- *CH3C(CH2)NH → *CH3C(CH2)N + *H on NiSi2(111) (Si-terminated): rev-vdW-DF2 (remark: this method missed its lab check) Ea from the adsorbed reactant 1.26 eV
- loss of hydrogen to the surface, cyclo[C(CH2CH3)(SiH)CHCHCHCH]* → cyclo[C(CH2CH3)(Si)CHCHCHCH]* + H*, on Ru/Si-terminated CsCl-type RuSi(110): RPBE//rev-vdW-DF2 Ea from the adsorbed reactant 0.71 eV
- reaction Al(C2H5)(MeCp)* → Al(C2H5)* + (MeCp)* on Al/Sc-terminated Al3Sc(111): optB88-vdW//rev-vdW-DF2 (remark: the same calculation in rev-vdW-DF2 missed its lab check) Ea from the adsorbed reactant 0.11 eV
- H-transfer step from adsorbed CH2CHCH2 to the Mo(110) surface, CH2CHCH2* → CH2CHCH* + H*: r2SCAN+rVV10//rev-vdW-DF2 (remark: the same calculation in rev-vdW-DF2 missed its lab check) Ea from the adsorbed reactant 0.58 eV
- reaction Cu(dmap)2* → Cu(dmap)* + dmap* on Al-terminated θ-CuAl2(001) precovered with 15.9 Al per nm², 1.83 nm² cell, dmap: 1-dimethylamino-2-propoxide: optB88-vdW//rev-vdW-DF2 (remark: the same calculation in rev-vdW-DF2 missed its lab check on clean surfaces' barriers; an adsorbed state may be short-lived; the surface itself rearranges) Ea from the adsorbed reactant 0.12 eV
- W((CH3)3CN)(N(CH3)2)* → W(N(CH3)2)* + (CH3)3CN* on the W(110) surface: r2SCAN+rVV10//rev-vdW-DF2 (remark: the same calculation in rev-vdW-DF2 missed its lab check; an earlier saddle may be higher; the saddle is mainly another motion than the bond's breaking) Ea from the adsorbed reactant 0.55 eV
- splitting of surface-bound SiCl3 into surface-bound SiCl2 and one chlorine adatom on the silicon/titanium-terminated (131) face of C54 TiSi2 (a-axis shortest, c-axis longest): optB88-vdW//rev-vdW-DF2 (remark: the same calculation in rev-vdW-DF2 missed its lab check) Ea from the adsorbed reactant 0.04 eV
- loss of one H atom from adsorbed RhH(CO)2 to the Al/Rh-terminated RhAl(110) surface, leaving Rh(CO)2* and H*: RPBE//rev-vdW-DF2 Ea from the adsorbed reactant 0.18 eV